Simulation summary

* amorphous InGaZnO4 cooled from the melt at 270 K/ps, O atom (neighbours In at 2.05 Å (which has 5 O), In at 2.08 Å (6 O), In at 2.12 Å (6 O); 3.73 Å from the defect) at an O vacancy (charge 0; the missing O was bonded to 2 In and 1 Ga; nearest metals Ga at 1.1 Å, In at 2.0 Å, In at 3.0 Å, Zn at 3.2 Å and In at 3.6 Å): LAK with a full core hole on r2SCAN geometries (remark: such values missed their lab check; a learned potential made the glass; includes a lasting rearrangement of the glass) shift of the onset of the O K-edge absorption (relative to the same atom without the defect) -0.96 eV, shift of the centroid of the O K-edge absorption (relative to the same atom without the defect) -0.02 eV